r2SCAN+rVV10 gives C6H6CuN5 (011) (Pmmn, No. 59) (3 H (out of CuH5) termination above C, N (out of C2NH), C, C2H (out of C2NH), 2 N, N, a half-occupied layer of C, CuH2 (out of CuH5) and C) a surface energy of 0.2 J/m2.

r2SCAN+rVV10 predicts that YBiO2I2 (P4mm, No. 99) has an exfoliation energy of 17.1 meV/Å², an exfoliation energy of 45 meV/atom and a layer step in vacuum level of 0.39 eV.

r²SCAN gives a neutral S vacancy in tetragonal SiS2 (I-42d) (S-rich) a formation energy of 2.5 eV.

r²SCAN predicts that one gold and one tin atom with their lattice sites swapped in half-Heusler ScAuSn (charge: 0) has an energy to exchange two nearby atoms of 2.98 eV.